| formula | symmetry | case | theory | remark | Fermi contact term a for ¹⁰⁷Ag [MHz] | ¹⁰⁷Ag dipolar hyperfine coupling T (A∥ = a_iso + 2T) [MHz] |
|---|---|---|---|---|---|---|
| wurtzite ZnO | P63mc | Ag on Zn's site next to In on Zn's site, charge +1, spin 1/2, about C1 symmetry, nucleus: Ag with 4 O at 2.06 to 2.38 Å, part of the defect and with the most spin | r2SCAN on HSE06 geometries | transition-metal guests' couplings missed their lab check; the orbital term is left out, and may be large | 28.4 | 20.9 |